Calculated properties

- rhombohedral InGaAsP (R3m): r²SCAN+rVV10 lattice thermal conductivity in its best direction at 300 K by the Boltzmann equation in r2SCAN 22.52 W/(m K)
- diopside (CaMgSi2O6) (C2/c): DFT-r2SCAN lattice thermal conductivity in its best direction at 300 K by the Boltzmann equation in r2SCAN 10.69 W/(m K)
- tetragonal Ag2AlBS4 (I-4): r²SCAN+rVV10 lattice thermal conductivity in its best direction at 300 K by the Boltzmann equation in r2SCAN 1.29 W/(m K), rise in the lattice thermal conductivity in r2SCAN with dispersion forces at 300 K with one isotope of each element 1.18 %
- cubic RuTeSe (P213): r²SCAN+rVV10 lattice thermal conductivity in its best direction at 300 K by the Boltzmann equation in r2SCAN 16.89 W/(m K)